Simulation summary

When MnVSe3F (space group C2/m) is calculated with r2SCAN+rVV10, the formation energy per atom is -1.3 eV atom⁻¹. We ran r2SCAN+rVV10 on SnSr2C3 (space group P-1) and found that its formation energy per atom is -0.3 eV atom⁻¹. We ran r2SCAN+rVV10 on HfS2 (space group R-3m) and found that its formation energy per atom is -1.8 eV atom⁻¹. When YGeO3 (space group P41212) is calculated with r2SCAN meta-GGA, the formation energy per atom is -2.8 eV atom⁻¹.